Fe2CoNi3 (Cmmm)
functional: r2SCAN
remark: metallic, and in good metals electrons carry most of the heat
Pugh ratio (K/G): 2.24
longitudinal sound velocity: 6.08 km s⁻¹
shear-wave speed c_s: 3.22 km s⁻¹
average speed of sound: 3.60 km s⁻¹
Debye characteristic temperature: 481 K
minimum lattice thermal conductivity κ_min: 1.4 W/m-K

Y4Rh3Zn (Pmmm, orthorhombic)
functional: r2SCAN
partial DOS of Y 4d states at E_F per eV and Y atom: 0.48
partial DOS of Rh 4d states at E_F per eV and Rh atom: 0.28
partial DOS of Zn 3d states at E_F per eV and Zn atom: 0.014